First-principles data

[r2SCAN+rVV10] amorphous SiO2 with 4.1 Si-CH3 per nm², band of the rock of CH3 bonded to Si (mixed with the motion of the slab's own bonds; the higher in wavenumber of 2 such; 10 modes per cell), supercell cross-section 1.5 nm² (remark: such values missed their lab check in r2SCAN+rVV10; one small patch, and a learned potential made the glass; less sure, as it couples to atoms that were held): intensity-weighted average harmonic wavenumber = 816 cm^-1, harmonic wavenumber after deuteration (H → D) = 705 cm^-1
[DFT-r2SCAN] beta-Ga2O3 [C2/m], Sb on Ga's site, on the Ga site with 6 O neighbours at a mean 2.00 Å, net spin 0 μB at charge +2 and 1 μB at charge +1 (remark: one charge is never the lowest (negative U)): mass-weighted displacement ΔQ between charge states +2 and +1 = 1.71 amu^½ Å, peak atomic displacement for the +2/+1 charge-state pair = 0.13 Å
[r2SCAN+rVV10] a-Ta3N5, one Ar atom, at one cell's bottleneck, in a ring of 5 Ta and 5 N atoms, centred 0.77 Å from the nearest atom of the undisturbed glass, closest contact Ar to N 2.65 Å, at the transition state (remark: a learned potential made the glass; bonds of the glass change; a lower path may be missing): Ar Bader charge = -0.07 e, max. atomic displ. (host atoms) = 2.43 Å, strain energy E_strain of the host glass = 5.04 eV, ΔE_strain remaining in the host after gas removal = 3.88 eV
[PBEsol on r2SCAN+rVV10 geometries] a shorted capacitor of polar (Pca21) Hf0.5Zr0.5O2 (111) between Pt(111) electrodes, 6 cation planes thick, ordered alloy, fcc Pt strained to fit the film, abrupt single-domain model, polarization counted from cubic fluorite, with 1/2 N added for each outermost cation at its top interface, polarized away from the top interface (remark: not checked against measurements; an electrode reconstructed; an electrode reconstructed in the reference capacitor): n-type Schottky barrier shift at the top interface with respect to the stoichiometric case = 0.42 eV
[r2SCAN with a full core hole] amorphous InZnO_x (In/Zn = 1/3), O atom (neighbours Zn at 1.95 Å (which has 4 O), Zn at 2.12 Å (4 O), In at 2.19 Å (5 O), In at 2.35 Å (6 O); 2.2 Å from the defect) at an O vacancy (charge +2; the missing O was bonded to 1 In and 4 Zn; nearest metals Zn at 2.0 Å, Zn at 2.1 Å, Zn at 2.3 Å, In at 2.4 Å and Zn at 3.0 Å), 1 eV broadening applied, energy calibrant: measured ZnO peak (remark: not checked against measurements; a learned potential made the glass; includes a lasting rearrangement of the glass): X-ray absorption cross-section σ at O K-edge peak 1 of 2 = 1.16 Mb, X-ray absorption cross-section σ at the 2nd of 2 O K-edge peaks = 0.82 Mb
[harmonic transition-state theory on rev-vdW-DF2] cyclo[C(CH2CH3)(SiI3)CHCHCHCH]* → cyclo[C(CH2CH3)(SiI2)CHCHCHCH]* + I* on Co/Si-terminated CoSi2(110) (remark: this method missed its lab check on barriers; further bonds break past the saddle): 200 °C forward rate constant, log10(k/s⁻¹) = 10.7, 300 °C forward rate constant, log10(k/s⁻¹) = 11.1, 400 °C forward rate constant, log10(k/s⁻¹) = 11.4, log10 of the reverse rate coefficient in s⁻¹ per surface site at 300 °C, for unit coverages of the reacting species = -4.4, log10 of the reactive sticking coefficient at 300 °C = 0.0
[RPBE] •Ga≡N3 defect near the Al2O3/Al0.25Ga0.75N(0001) interface, 0.9 Å into the Al0.25Ga0.75N from interface 1, the Ga face, (0001), of Al0.25Ga0.75N against Al2O3, total charge 0, reaction: among the atoms of Ga-F + H2O, a step that breaks Ga-F, O-Al, Al-F and O-H and forms O-H, Al-O and Al-F (remark: one path at one site in one model; a more direct path may be much lower; not checked against measurements): energy at the top of the reaction barrier, taking the isolated uncharged passivated site plus H2O in vacuum as zero = 2.20 eV
[PBEsol on r2SCAN geometries] an extra Zn atom in amorphous ZrB2, relaxed from the largest voids, mean over sites (remark: not checked against measurements; a learned potential made the glass): formation energy in the Zn-rich limit (bulk Zn reference) = 0.42 eV
[DFT (LDA)] an antiparallel bilayer of GaSe-type AlTe in AbbA AccA stacking, sites lettered from the bottom, anions in capitals (remark: not checked against measurements): energy vs. the AbbA BaaB stacking = 69.91 meV per unit cell, vertical separation between the closest atomic planes of neighboring layers = 4.170 Å
[HSE06-D3(BJ)//r2SCAN+rVV10] β-Si3N4(0001) with 6.0 NH2 and 6.0 NH per nm², reaction N-SiH2(NHtBu)* + NH2 → N-SiH(NH2)(NHtBu)* + H (ligand's substitution by a radical; following N-H* + SiH2(NHtBu)2 → N-SiH2(NHtBu)* + tBuNH2; the grafted Si is bonded to one NH of the surface), 1.50 nm² cell (remark: not checked against measurements): energy of the separated products relative to the separated reactants = -0.82 eV
[ωB97M-V/SMD//B3LYP-D4] hydrolytic cleavage of the aluminum–nitrogen bond of the AlN model compound AlCl2(H2O)-NHAl(OH)2(H2O) by H2O in an aqueous medium, 3 extra explicit H2O, pure water, hydrolysis reaction (remark: this method missed its lab check; the metal has fewer neighbors than in many solids, so may react far more easily than its film; the metal may hold too few waters; ωB97M-V's barriers on metals are below measured ones; forms with a further bridge, which can be much lower, were left out): Gibbs free energy barrier at 25 °C (largest rise from the reactants or any preceding minimum) = 62.2 kJ/mol, common logarithm of the transition-state theory (TST) rate per bond per second in pure water at 25 °C = 1.9
[r2SCAN+rVV10] polar orthorhombic (Pca21) Hf0.5Zr0.5O2 with Sc on 6.25% of the cation sites and P on 6.25% of the cation sites, zero stress, one Hf14Zr14Sc2P2O64 special quasirandom structure (SQS): Bader charge of Sc (average) = 2.13 e, Bader charge of Hf (average) = 2.73 e, Bader charge of Zr (average) = 2.69 e, Bader charge of P (average) = 3.77 e, Bader charge of O (average) = -1.37 e
[DFT-r2SCAN] monoclinic hafnium oxide [P2_1/c, No. 14], C-Sr pair (CO–SrHf), +2 charge state, on the oxygen site with 3 hafnium neighbors between 2.04 and 2.14 Å (remark: such values missed their lab check): initial-state shift in O 1s core-electron binding energy (ΔCEBE) from its perfect-crystal value, for a single atom 4.6 Å from the defect center = 0.75 eV, initial-state shift in O 1s core-electron binding energy (ΔCEBE) from its perfect-crystal value, for a single atom 5.8 Å from the defect center = 0.82 eV
[LAK on r2SCAN geometries] amorphous InGaO_x (In/Ga = 1/1), O atom (bonded to 2 In and 2 Ga; to 2 In and 1 Ga without the defect; 3.30 Å from the defect) at an O vacancy (charge 0; the missing O was bonded to 1 In and 2 Ga; nearest metals Ga at 1.4 Å, In at 1.9 Å, Ga at 2.2 Å, In at 3.6 Å and Ga at 3.7 Å) (remark: such values missed their lab check; a learned potential made the glass): ¹⁷O quadrupolar coupling constant C_Q = 4.40 MHz
[r2SCAN on r2SCAN+rVV10 geometries] a free-standing (110) film of 6 cation layers cut from rutile (P42/mnm) TiO2, 2×1 cell, bare, doped with 2 Al for Ti and 1 O vacancy per 38 Å² cell, dopants in the middle layers (remark: not checked against measurements): solution energy (taking up corundum and giving off rutile TiO2) = 0.934 eV per Al, absolute change in vacuum-level offset upon doping = 0.34 eV
[LAK on r2SCAN geometries] amorphous InGaO_x (In/Ga = 1/2), O atom (bonded to 1 In and 2 Ga; 3.34 Å from the defect) at an O vacancy (charge +2; the missing O was bonded to 1 In and 2 Ga; nearest metals Ga at 1.7 Å, Ga at 2.0 Å, In at 2.5 Å, Ga at 3.0 Å and Ga at 3.0 Å) (remark: such values missed their lab check; a learned potential made the glass): ¹⁷O quadrupolar coupling constant C_Q = 5.81 MHz